Calculated properties

monoclinic Hf4Zr4C3N5 (Cm, no. 8), +1.8% shear strain between [100] and [010]; DFT-PBEsol; average DOS within approximately ±0.4 eV of the Fermi level 0.261 states/eV per atom; E(ε) − E(0) 2.563 meV atom⁻¹; σ_shear 3.846 GPa
trigonal MoReS3Se (P3m1, no. 156); DFT (LDA); average DOS within approximately ±0.4 eV of the Fermi level 0.456 states/eV per atom; largest single-site spin moment (m_max) 0.000 μB
monoclinic SnMoTe4 (P2_1/m, no. 11), at 1 GPa; PBE+D3(BJ); average DOS within approximately ±0.4 eV of the Fermi level 0.599 states/eV per atom
orthorhombic MnCoNi2 (Pmmm, no. 47); DFT (LDA); average DOS within approximately ±0.4 eV of the Fermi level 1.382 states/eV per atom; largest single-site spin moment (m_max) 2.692 μB
NbSSe (P3m1); DFT-PBE (remark: doubtful); average DOS within approximately ±0.4 eV of the Fermi level 0.708 states/eV per atom
hexagonal CrNb3S6 (P6_322, no. 182); DFT-PBE; average DOS within approximately ±0.4 eV of the Fermi level 0.234 states/eV per atom; spin polarization ratio near the Fermi energy 64.30 %; largest single-site spin moment (m_max) 2.835 μB
orthorhombic NiIn4 (Ccce, no. 68); DFT-PBEsol; average DOS within approximately ±0.4 eV of the Fermi level 0.498 states/eV per atom
SnW2MoS8 (P3m1), -3% uniaxial strain along [11-20], other dimensions held; rev-vdW-DF2; average DOS within approximately ±0.4 eV of the Fermi level 0.089 states/eV per atom
rhombohedral ZnAl2P2I2 (R3m, no. 160), at 3 GPa; DFT (LDA); average DOS within approximately ±0.4 eV of the Fermi level 0.311 states/eV per atom
Ru3RhAl4 (P4/mmm), P4/mmm order with 50% unlike pairs; rVV10 (remark: doubtful); average DOS within approximately ±0.4 eV of the Fermi level 0.616 states/eV per atom
cubic Pt3Zn7 (Im-3m, no. 229); DFT (r2SCAN); average DOS within approximately ±0.4 eV of the Fermi level 0.346 states/eV per atom
cubic Hf4Co7Ge6 (Im-3m, no. 229), -1.5% biaxial strain in the (110) plane; DFT-PBE; average DOS within approximately ±0.4 eV of the Fermi level 0.464 states/eV per atom; E(ε) − E(0) 8.097 meV atom⁻¹